Calculated properties

ScIn(PO4)2 [I-4m2]
functional: r2SCAN
direction-averaged phonon thermal conductivity of the isotopically pure crystal at room temperature from the Boltzmann transport equation with r2SCAN: 9.52 W/m·K
4-phonon to total scattering rate ratio for heat-carrying modes (phonon BTE, r2SCAN, 300 K): 6 %

BaPtBiAs [Cmcm, no. 63]
functional: anisotropic Eliashberg theory in PBEsol
critical temperature within the anisotropic Migdal–Eliashberg formalism: 1.3 K

Li2RhP2 [P4/mbm]
functional: PBEsol, harmonic
minimum PBEsol ω_opt at Γ (< 0 if imaginary): 134 1/cm
highest Γ-point phonon frequency without LO-TO splitting (PBEsol): 486 1/cm
min ω_ph(q) over cell-doubling q (PBEsol, < 0 if imaginary): 65 1/cm
PBEsol minimum phonon frequency ω_min (negative if imaginary, otherwise set to 0): 0 1/cm
ω_max (PBEsol phonons): 502 1/cm
average phonon wavenumber in GGA-PBEsol: 281 1/cm

Mo3ZnGa2B3 [Cmcm, no. 63]
functional: r2SCAN
ΔH_f: -0.30 eV/atom

Tl2I3Br [I4mm, no. 107]
functional: r²SCAN, of the electrons alone, at long wavelengths
refractive index (RI): 2.384
n_max − n_min: 0.867

NaTl2BiCl6 [Fm-3m, no. 225]
functional: the Bethe-Salpeter equation (on r²SCAN's bands)
BSE binding energy of the lowest singlet exciton: 0.586 eV
singlet–triplet energy gap ΔE_ST: 497.3 meV

LaPt4Bi [F-43m, no. 216]
functional: PET-MAD, harmonic (on a structure that the potential relaxed and DFT didn't)
lowest Γ-point optical phonon frequency from a machine-learned potential (negative if imaginary): -28 1/cm
highest Γ-point phonon frequency without LO-TO splitting (machine-learning potential): 188 1/cm
lowest phonon frequency at cell-doubling wavevectors from a machine-learning potential (negative if imaginary): -31 1/cm
frequency of the most unstable phonon mode with a machine-learned interatomic potential (negative, or 0 if all modes are stable): -31 1/cm
maximum phonon frequency (machine-learning potential): 188 1/cm

CuSe2Br [P21/c, no. 14]
functional: HSE06
theoretical E_g: 1.63 eV

KNb2O5 [I-4m2, no. 119]
functional: PBEsol
volume per atom: 12.3 Å³ per atom

BI3 [P63/mmc]
functional: r²SCAN+rVV10
ΔH_f: 0.02 eV/atom
experimental value: BI3 (P63/m): formation enthalpy = -0.0959 eV/atom

YRhB4 [Cmmm]
functional: r²SCAN, Reuss's bound at 300 K
B_R (300 K, r2SCAN): 210.6 GPa

ScAlGe [Cmcm, no. 63]
functional: PBEsol
volume per atom: 17.6 Å³ per atom

LuOI [C2/m]
functional: r²SCAN+D4
net magnetic moment μ: 0.00 μB/atom

RaPdH2 [P4/mmm, no. 123]
functional: r²SCAN+rVV10
ΔH_f: -0.48 eV/atom

TiP-type HfAs
functional: isotropic Eliashberg theory in PBEsol
superconducting T_c within the isotropic approximation to Eliashberg theory: 0.0 K

LaPdIn2 [Cmcm, no. 63]
functional: r2SCAN
minimum optical vibrational frequency: 67 1/cm
maximum phonon frequency ω_max at the Gamma point (no NAC): 154 1/cm
La vibrational wavenumber (in phase with its own images): 98 1/cm

KCu4Se4 [Fm-3, no. 202]
functional: r²SCAN+rVV10
ρ_calc: 5.01 g/cc
energy above the convex hull of competing phases: 49 meV atom⁻¹
cohesive energy per atom: 3.52 eV/atom
total DOS at the Fermi energy: 0.82 per eV per atom

RbAgCrO4 [P-3m1, no. 164]
functional: HSE06
theoretical direct band gap: 3.57 eV

Ba2PbBiO6 [Fm-3m, no. 225]
functional: r2SCAN
ΔH_f: -1.95 eV/atom

Hg2AuSbF6 [P312, no. 149]
functional: r²SCAN+rVV10
volume per atom: 15.4 Å³ per atom

Th3P4-type Hf3N4
functional: HSE06
theoretical E_g: 1.95 eV
experimental value: band gap = 1.8 eV (cubic Th3P4 type, nearly direct; spectroscopy combined with theory, soft X-ray spectroscopy)

Cd(OH)2 [Cm]
functional: the Wannier-Mott model (on r²SCAN's masses and permittivity)
Wannier-Mott exciton binding energy: 0.420 eV
Wannier-Mott exciton radius: 5.3 angstrom

AuI [I41/amd, no. 141]
functional: r²SCAN+rVV10, averaged at 300 K
avg. m_h*: 0.78 mₑ

CsZnSb [P63/mmc], temperature: 300
functional: Boltzmann equation in PET-MAD, on a structure that the potential relaxed and DFT didn't
orientationally averaged κ_ph at room temperature from the BTE with MLIP force constants: 2.50 W/m·K
lattice thermal conductivity along the most conductive direction at room temperature from the Boltzmann transport equation with a machine-learned potential: 3.14 W/m·K
lattice thermal conductivity along the least conductive direction at room temperature (BTE, machine-learned potential): 1.24 W/m·K
κ_ph anisotropy ratio (max/min, 300 K, MLFF + BTE): 2.53
isotopically pure mean κ_L at room temperature (MLIP, BTE): 2.54 W/m·K
average phonon linewidth-to-frequency ratio at room temperature from the Boltzmann transport equation with a machine-learned interatomic potential: 1.6 %

LiTaN2 [P63/mmc, no. 194]
functional: r²SCAN+rVV10
net magnetic moment μ: 0.00 μB/atom

LiMgF3 [R-3, no. 148]
functional: PBEsol
ΔH_f: -3.28 eV/atom

AgNbO3 [R-3, no. 148]
functional: r2SCAN
net magnetic moment μ: 0.00 μB/atom

Y3Pd4Ag4Sb4 [P-43m, no. 215]
functional: a learned potential, at 300 K with vibrations, on a structure that the potential relaxed and DFT didn't
mean atomic volume at room temperature from a machine-learned force field with lattice vibrations: 20.32 Å³ per atom

Na2PbS2 [P-3m1, no. 164]
functional: r²SCAN+rVV10
net magnetic moment μ: 0.00 μB/atom

LaMo2Tc2Si2 [Cmmm, no. 65]
functional: r2SCAN
volume per atom: 17.9 Å³ per atom

Cs2MgBr4 [Pnma, no. 62]
functional: r2SCAN
net magnetic moment μ: 0.00 μB/atom

KNi2As2 [I4/mmm, no. 139]
functional: r2SCAN
ΔH_f: -0.44 eV/atom